Calculated properties

According to r2SCAN+rVV10, monoclinic Cs₂TiCl₂F₄ [C2/m, No. 12] has an EFG tensor eigenvalue V_zz for F of 3.77 ×10²¹ V/m² and an EFG asymmetry (F) of 0.50.
At the r2SCAN+rVV10 level, Rb3Ce2AcS6 [C2/m] shows a formation enthalpy of -2.14 eV atom⁻¹.
According to DFT-r2SCAN, Ta5Nb4Pd [P4/mmm] has a lightness (L*) of 80, an a* value of 2, a color parameter b* of 7 and a CIELAB chroma of 7.
At the DFT-r2SCAN level, Mn5As4 [I4/m] shows a mean Bader atomic volume of manganese of 12.2 Å³ and a mean Bader atomic volume of arsenic of 25.2 Å³.
According to DFT-r2SCAN, rhombohedral BaSr₂CaIn₄ [R3̄m, No. 166] has an absolute value of eQV_zz/h at the strontium nucleus of 6.05 MHz, a highest Sr NQR frequency of 1.01 MHz, an EFG tensor eigenvalue V_zz for Ca of -0.42 ×10²¹ V/m², an EFG asymmetry (Ca) of 0.00, an absolute value of eQV_zz/h at the calcium nucleus of 0.417 MHz and a highest Ca NQR frequency of 0.089 MHz.
At the DFT-r2SCAN level, YFe4Zn [F-43m] shows a mean Bader atomic volume of yttrium of 14.1 Å³, a mean Bader atomic volume of iron of 14.8 Å³ and a mean Bader atomic volume of zinc of 16.1 Å³.
At the DFT-r2SCAN level, tetragonal La₂NHTe [I4̄m2, No. 119] shows a calculated SOC-corrected minimum direct gap of 0.88 eV.
According to DFT-r2SCAN, orthorhombic BaNiZn₂ [Cmcm, No. 63] has a 5p orbital population per Ba atom (occupied states) of 6.0, a DOS-weighted average of E − E_F over occupied Ba 5p states of -13.96 eV, a 3d orbital population per Ni atom (occupied states) of 9.2, a DOS-weighted average of E − E_F over occupied Ni 3d states of -1.58 eV, a 3d orbital population per Zn atom (occupied states) of 10 and a DOS-weighted average of E − E_F over occupied Zn 3d states of -7.33 eV.
At the DFT-r2SCAN level, orthorhombic ZrNb₂Mo₂ [Cmcm, No. 63] shows an unscreened plasma energy of the conduction electrons of 6.21 eV, a minimum unscreened plasma energy over polarizations of 5.44 eV, a lowest volume plasmon energy E_p of 11.39 eV, a plasmonic figure of merit −ε′/ε″ at 633 nm of 0.17, a total solar absorptance of an opaque surface of 33 % and a daylight transmission at 10 nm thickness of 18 %.
According to r2SCAN+rVV10, triclinic C₁₆H₁₆N₄O₄ [P1̄, No. 2] has a formation enthalpy of -0.30 eV atom⁻¹.
At the DFT-r2SCAN level, tetragonal VFePt₂ [P4/mmm, No. 123] shows an average net Bader charge per V atom of 1.17 e, an average net Bader charge per Fe atom of 0.70 e and an average net Bader charge per Pt atom of -0.94 e.
At the DFT-r2SCAN level, monoclinic Ag₂Mg₂TeO₆ [C2/m, No. 12] shows an energy separation ΔE to the next valence band of 1.17 eV.
According to r2SCAN shifted to the HSE06 gap, monoclinic GdAgP₄O₁₂ [P2₁/c, No. 14] has a refractive index along the b axis at 589 nm of 1.64, a refractive index at 589 nm for light polarized along a of 1.65 and a refractive index along c* at a wavelength of 589 nm of 1.67.
Measurements on Sb2O3 (orthorhombic, Pccn) find an optical gap of 3.3 eV. Measurements on Sb2O3 (phase not stated) find a band gap of 4.2 eV. According to DFT-HSE06, monoclinic Sb₂O₃ [C2/m, No. 12] has a calculated direct gap E_g^dir of 2.87 eV, a calculated band gap with SOC of 2.55 eV and a calculated SOC-corrected minimum direct gap of 2.85 eV.
At the DFT-r2SCAN level, orthorhombic LaAuSi [Immm, No. 71] shows an ε_2 at 3 eV excluding the intraband (Drude) term of 9.0 and an ε_2 at 5 eV excluding the intraband (Drude) term of 9.2.
At the r2SCAN+U level, triclinic LiMo₆Cl₁₃ [P1̄, No. 2] shows a shortest Li–Cl bond length of 2.39 Å and a shortest Mo–Cl bond length of 2.43 Å.
At the r2SCAN+rVV10 level, Zn2(O2)F4 [C2/m] shows an effective mass of electrons in the layer plane of 3.9 m₀, a density-of-states mass of conduction electrons of 6.7 m₀, an effective DOS N_c (T = 300 K) of 4.3e+20 cm⁻³, an energy of the next same-spin conduction band above the lowest conduction band of 0.33 eV, a hole effective mass m_p* of 9.3 m₀ and an in-plane hole effective mass m*_h,∥ of 6.2 m₀.
At the DFT-HSE06 level, LiLa2CuO2Te2 [P-4m2] shows a calculated band-gap energy of 2.68 eV.
At the DFT-r2SCAN level, monoclinic K₂Hg₃IrO₆ [C2/m, No. 12] shows a shortest Ir–O bond length of 1.93 Å, a shortest Hg–O bond length of 2.22 Å and a shortest K–O bond length of 2.62 Å.
At the DFT-r2SCAN level, hexagonal Na₃LuSi₂O₇ [P6₃/m, No. 176] shows a calculated direct gap E_g^dir of 4.53 eV.
At the r2SCAN+U+rVV10 level, trigonal K₃AgMn₂Cl₈ [P3̄m1, No. 164] shows an average manganese spin moment with its induced spin polarisation included of 5 μB.
At the r2SCAN+rVV10 level, monoclinic Rb₂KUSe₄ [P2/m, No. 10] shows a conduction-band effective mass of 8.30 m₀.
At the DFT-r2SCAN level, MgAgInSn [Cm] shows a 4d orbital population per Ag atom (occupied states) of 9.8, a DOS-weighted average of E − E_F over occupied Ag 4d states of -5.52 eV, a 5s orbital population per In atom (occupied states) of 1.5, a DOS-weighted average of E − E_F over occupied In 5s states of -5.39 eV, a 5p orbital population per In atom (occupied states) of 2.3 and a DOS-weighted average of E − E_F over occupied In 5p states of -3.39 eV.
Experiment gives Mg(NO3)2 (cubic, Pa-3) a density of 2.3 g/cm³ (approximate). According to r2SCAN+rVV10, Mg(NO3)2 [P-3m1] has an E_above_hull of 79 meV/atom, an E_coh per atom of 4.08 eV atom⁻¹ and a mass density of 2.25 g/cm³.
According to DFT-r2SCAN, orthorhombic Ti₁₂NbSn₃ [Pmmm, No. 47] has a nearest-neighbour Ti–Ti distance of 2.50 Å, a shortest Ti–Nb bond length of 2.83 Å and a shortest Ti–Sn bond length of 2.89 Å.
According to r2SCAN+U, NiTiWO6 [P-31c] has an effective hole mass parallel to the ab plane of 5.9 m₀ and a c-axis hole mass m_h,c of 1.9 m₀.
At the DFT-r2SCAN level, monoclinic Hg₅Tl₂Te [Cm, No. 8] shows a nearest-neighbour Hg–Hg distance of 3.03 Å, a shortest Tl–Te bond length of 3.12 Å and a shortest Hg–Tl bond length of 3.16 Å.
According to DFT-r2SCAN, LaRuIn4 [Cmcm] has a Drude plasma energy ħΩ_p of 3.77 eV, a v_F,rms of 5.38 ×10⁵ m/s, an interconnect figure of merit ρλ of 19.9 ×10⁻¹⁶ Ω m², a smallest intraband plasma frequency of 2.95 eV, a max. plasma freq. of 4.80 eV and an electrical resistivity times electron mean free path (ρ·λ) for transport along the best axis of 11.9 ×10⁻¹⁶ Ω m².
According to DFT-r2SCAN, triclinic Cr₂Ni₁₃ [P1̄, No. 2] has a nearest-neighbour Ni–Ni distance of 2.44 Å and a shortest Cr–Ni bond length of 2.47 Å.
According to DFT-r2SCAN, Ba2Au6Si3 [P-62m] has an ε_2 at 0.5 eV excluding the intraband (Drude) term of 34, an ε_2 at 0.75 eV excluding the intraband (Drude) term of 42, an ε_2 at 1 eV excluding the intraband (Drude) term of 30, an ε_2 at 1.25 eV excluding the intraband (Drude) term of 25, an ε_2 at 1.5 eV excluding the intraband (Drude) term of 20 and an ε_2 at 2 eV excluding the intraband (Drude) term of 14.
According to r2SCAN shifted to the HSE06 gap, Sr6Au2N3Cl [P-3m1] has a zero-frequency electronic refractive index of 2.72, a high-frequency dielectric constant of 7.39, a refractive index n (λ = 589 nm) of 3.29, a long-wavelength Δn of 0.014, an optical birefringence at 589 nm of 0.431 and a direct absorption edge (α = 1 μm⁻¹) of 1.31 eV.
At the r2SCAN+rVV10 shifted to the HSE06 gap level, cubic Rb₃BiSe₃ [P2₁3, No. 198] shows a zero-frequency electronic refractive index of 2.17, a high-frequency dielectric constant of 4.69, a refractive index n (λ = 589 nm) of 2.35, an Abbe number V_d of 6.6, a direct absorption edge (α = 1 μm⁻¹) of 2.89 eV and a calculated onset energy in excess of the band gap E_g of 0.00 eV.